the reaction MoI* → Mo* + I* on Mo(110) precovered with 8.0 O per nm², 1.12 nm² cell by r²SCAN+rVV10//rev-vdW-DF2 (remark: this method puts whole depositions too far uphill; the layer rearranges into a higher form than its reference, and a lower one may exist) → reaction energy (each species adsorbed separately) 0.33 eV